Computed values

ωB97M-V/C-PCM//B3LYP-D4 gives the acid attack by aqueous H3O⁺ on Si(OH)3-OH that hydrolyzes its Si-O bond (6 further explicit waters, etchant at 1 mol/L, associative path) (remark: this method missed its lab check; the change with temperature is unreliable; probably too high, as the hydronium must stay beside the bond) a log10 of the Eyring rate constant per bond (s⁻¹) at 80 °C and 1 M etchant of 1.9 and a log10 of the Eyring rate constant per bond (s⁻¹) at 160 °C and 1 M etchant of 2.0.
LC-ωPBE-D3(BJ)/SMD//B3LYP-D4 gives the wet-etch reaction in which aqueous OH⁻ breaks the Ge-Ge bond of germanium modeled as a Ge(GeH3)(OH)2-GeH3 cluster (no further explicit waters, etchant at 1 mol/L, associative path) (remark: this method missed its lab check; the change with temperature is unreliable; with so few waters the barrier may be far off; ωB97M-V's barriers for Ge and SiGe are far above those from measured etch rates) a log10 of the Eyring rate constant per bond (s⁻¹) at 80 °C and 1 M etchant of 4.7.
r²SCAN-D4/SMD//B3LYP-D4 predicts that acid hydrolysis of the Mo–O bond in the MoO3 cluster model MoO2(OH)-OMoO2OH by aqueous H3O⁺ (4 further explicit waters, etchant at 1 mol/L, hydrolysis) (remark: this method missed its lab check; the change with temperature is unreliable; the metal has fewer neighbors than in many solids, so may react far more easily than its film; the metal may hold too few waters; ωB97M-V's barriers on metals are below measured ones; forms with a further bridge, which can be much lower, were left out) has a log10 of the Eyring rate constant per bond (s⁻¹) at 80 °C and 1 M etchant of 3.9 and a log10 of the Eyring rate constant per bond (s⁻¹) at 160 °C and 1 M etchant of 3.6.
r²SCAN-D4/SMD//B3LYP-D4 predicts that the reaction of H2SO4 with In(OH)2(H2O)–OIn(OH)2(H2O) (model compound for In2O3) that cleaves the In–O linkage in aqueous solution (3 further explicit waters, etchant at 1 mol/L, its parts already together, a path on which the metal first binds the new group) (remark: this method missed its lab check; the change with temperature is unreliable; the metal has fewer neighbors than in many solids, so may react far more easily than its film; the metal may hold too few waters; ωB97M-V's barriers on metals are below measured ones; forms with a further bridge, which can be much lower, were left out) has a log10 of the per-bond transition state theory rate in s⁻¹ at 160 °C with 1 M preformed etchant complex of 6.5.
LC-ωPBE-D3(BJ)/SMD//B3LYP-D4 gives hydrolysis of the Ge–O bond in the GeO2 cluster model Ge(OH)3-OGe(OH)3 by H2O in aqueous solution (6 further explicit waters, in pure water, associative path) (remark: this method missed its lab check; the change with temperature is unreliable) a log10 of the pseudo-first-order Eyring rate constant per bond in s⁻¹ at 80 °C in pure water of 4.8 and a log10 of the pseudo-first-order Eyring rate constant per bond in s⁻¹ at 160 °C in pure water of 4.0.
PBE0-D3(BJ)/SMD//B3LYP-D4 gives the aqueous cleavage of the Si-N bond of SiH(OH)2-NHSiH3 (a cluster model of silicon nitride) by H3PO4 with H3O⁺ (3 further explicit waters, etchant at 1 mol/L, its parts already together, associative path) (remark: this method missed its lab check; the change with temperature is unreliable; ωB97M-V's Si-N barriers are far below those from measured etch rates) a log10 of the per-bond transition state theory rate in s⁻¹ at 80 °C with 1 M preformed etchant complex of 8.5 and a log10 of the per-bond transition state theory rate in s⁻¹ at 160 °C with 1 M preformed etchant complex of 7.5.
LC-ωPBE-D3(BJ)/SMD//B3LYP-D4 gives the aqueous cleavage of the Ga-N bond of Ga(NH2)2(NH3)-NHGa(NH2)2(NH3) (a cluster model of GaN) by H2O2 (keeping its O-O bond) (3 further explicit waters, etchant at 1 mol/L, a path on which the metal first binds the new group) (remark: this method missed its lab check; the change with temperature is unreliable; the metal has fewer neighbors than in many solids, so may react far more easily than its film; the metal may hold too few waters; ωB97M-V's barriers on metals are below measured ones; forms with a further bridge, which can be much lower, were left out) a log10 of the Eyring rate constant per bond (s⁻¹) at 80 °C and 1 M etchant of 6.7.
r²SCAN-D4/SMD//B3LYP-D4 predicts that the aqueous oxidation of the Si-C bond of SiF3-CH2SiH3 (a cluster model of SiC or SiCO) by H2O2 with F⁻ (3 further explicit waters, etchant at 1 mol/L, its parts already together, multistep oxidation) (remark: this method missed its lab check; the change with temperature is unreliable) has a log10 of the per-bond transition state theory rate in s⁻¹ at 80 °C with 1 M preformed etchant complex of 2.6.
LC-ωPBE-D3(BJ)/SMD//B3LYP-D4 gives wet etching of the Si-N bond in Si(NH2)2-NH of the ring cluster Si(NH2)2NH(SiH2NH) (silicon nitride model) by HF and H3O⁺ (3 further explicit waters, etchant at 1 mol/L, its parts already together, associative path) (remark: this method missed its lab check; the change with temperature is unreliable; ωB97M-V's Si-N barriers are far below those from measured etch rates) a log10 of the per-bond transition state theory rate in s⁻¹ at 80 °C with 1 M preformed etchant complex of 10.1.
ωB97M-V/C-PCM//B3LYP-D4 predicts that acid hydrolysis of the Hf–O bond in the HfO2 cluster model Hf(OH)3-OHf(OH)3 by aqueous H3O⁺ (6 further explicit waters, etchant at 1 mol/L, hydrolysis) (remark: this method missed its lab check; the change with temperature is unreliable; the metal has fewer neighbors than in many solids, so may react far more easily than its film; the metal may hold too few waters; ωB97M-V's barriers on metals are below measured ones; forms with a further bridge, which can be much lower, were left out) has a log10 of the Eyring rate constant per bond (s⁻¹) at 80 °C and 1 M etchant of 0.8 and a log10 of the Eyring rate constant per bond (s⁻¹) at 160 °C and 1 M etchant of 3.1.
PBE0-D3(BJ)/SMD//B3LYP-D4 predicts that the aqueous cleavage of the Si-Si bond of SiH(SiH3)2-SiH3 (a cluster model of silicon) by HF2⁻ (4 further explicit waters, etchant at 1 mol/L, associative path) (remark: this method missed its lab check; the change with temperature is unreliable) has a log10 of the Eyring rate constant per bond (s⁻¹) at 80 °C and 1 M etchant of -7.6.
LC-ωPBE-D3(BJ)/SMD//B3LYP-D4 gives the Si–Si bond-breaking reaction of NH4⁺/F⁻ with Si(SiH3)2F-SiH3, a cluster model for silicon, in water (3 further explicit waters, etchant at 1 mol/L, its parts already together, associative path) (remark: this method missed its lab check; the change with temperature is unreliable; B3LYP-D4 and ωB97M-V disagree, so the saddle may be misplaced) a log10 of the per-bond transition state theory rate in s⁻¹ at 80 °C with 1 M preformed etchant complex of -2.6.